Simulation summary

When the (C_O–Cl_O) defect complex in monoclinic O2Zr (#14) (charge 0, spin 1/2, on the O site with 4 Zr at a mean 2.21 Å and the O site with 3 Zr at a mean 2.09 Å, about C1 symmetry, nucleus: Zr with 6 O at 2.03 to 2.22 Å and 1 Cl at 2.44 Å, 4.71 Å from the atom with the most spin) is calculated with HSE (remark: this charge is never the stable one; the sign means little, as η is near 1), the ⁹¹Zr quadrupole coupling constant CQ is -23.5 MHz and the EFG asymmetry (Vxx − Vyy)/Vzz is 0.93.